[RPBE on r2SCAN geometries] Zr (zirconium) (#194), lithium interstitial migration (remark: not checked against measurements): highest saddle-point energy along the Li diffusion path relative to bulk Li = 2.48 eV
[r2SCAN on r2SCAN+rVV10 geometries] hydroxyl-covered m-HfO₂(1̄11) with terminal OH at 2.3/nm², bridging OH at 2.3/nm² and H₂O at 2.3/nm², C atom (bonded to O and 2 C, and to O of the surface) of intact adsorbed hexafluoroacetylacetone (enol), at a coverage of 0.76/nm² (remark: at best metastable, as a reacted form is lower; a bond of the surface opens): ground-state Bader charge of C = 1.17 e, Bader charge of C with the core hole (hole charge included) = 0.03 e, number of electrons gained by the adsorbate on core-hole formation from Bader analysis, which overestimates the charge transfer = 0.65
[harmonic transition-state theory on optB88-vdW//rev-vdW-DF2] CH₃CH(CH₃)OH* dissociation to CH₃CH(CH₃)O* and H* on the Ir(111) surface at a Cp precoverage of 1.9 nm⁻², A = 1.61 nm² (remark: the same calculation in rev-vdW-DF2 missed its lab check on clean surfaces' barriers; the layer has a lower arrangement that the search missed; any barrier to entering the layer is left out; may be too fast, as any rise to the separated fragments isn't counted): log10 of the reactive sticking coefficient at 300 °C, neglecting site blocking by the layer = -1.7
[hybrid DFT (HSE06)] SiO₂/Si₀.₅Ge₀.₅(001) strained to Si, Si dangling bond (backed by two Si and one Ge, a centre of the Pb family) near the interface, 0.9 Å into the Si0.5Ge0.5 from interface 1, total charge 0, reaction: Si• + HCl → Si-Cl + H (remark: one path at one site in one model; a route with other bond changes is lower; the released atom ends up bonded, not free; not checked against measurements): energy of the transition state with respect to the neutral dangling bond plus free HCl = 1.29 eV
[PBEsol on r2SCAN geometries] NbSi₂ (niobium disilicide) (#180), cobalt interstitial migration (remark: not checked against measurements): E_m along [100] = 2.48 eV, 3D migration barrier = 2.53 eV, highest saddle-point energy along the Co diffusion path relative to bulk Co = 3.45 eV
[RPBE] GaSb (gallium antimonide) (#216), under uniaxial compression along [100], all other stress components relaxed (remark: not checked against measurements): theoretical compressive strength at the first true-stress peak = 5.16 GPa, compressive engineering strain at peak stress = 18 %
[PBEsol on HSE06 geometries] β-silicon nitride, complex of a germanium-on-silicon substitution and a magnesium-on-silicon substitution, charge -1, spin 1/2, about Cs symmetry, nucleus: Si with 4 N at 1.65 to 1.77 Å, 3.48 Å from the atom with the most spin, mean of 2 alike: N↑ − N↓ in the atom's Voronoi cell = 0.002 electrons
[RPBE//rev-vdW-DF2] reaction 9 Cu(P(CH3)3)(acac)(g) + 13 Al(C2H5)3(g) → Cu9Al4(s) + 9 Al(C2H5)2(acac)(g) + 9 P(CH3)3(g) + 21 C2H4(g) + 21/2 H2(g), acac: acetylacetonate (remark: this method missed its lab check, putting depositions too far uphill): reaction energy without zero-point or thermal corrections = -4.29 eV, Δ_rG at 200 °C, p_i = 1 bar for every gas = -22.83 eV, Δ_rG at 300 °C, p_i = 1 bar for every gas = -26.04 eV, Δ_rG at 400 °C, p_i = 1 bar for every gas = -29.21 eV